Task: estimate the r2SCAN meta-GGA result for cleavage fracture on a (111) plane decorated with Ag_Cu substitutional defects in Cu (copper) in Fm-3m (silver sheet concentration 9.04/nm², equivalent to 1 in every 2 primitive planar cells, neutral supercell, split at an interlayer distance of 2.06 Å) (remark: not checked against measurements).
Answer: change in rigid work of separation per Ag atom relative to the pure crystal -0.41 eV, ideal cleavage strength (rigid separation) 17.8 GPa and relative change in peak traction with respect to the pure crystal -20.1 %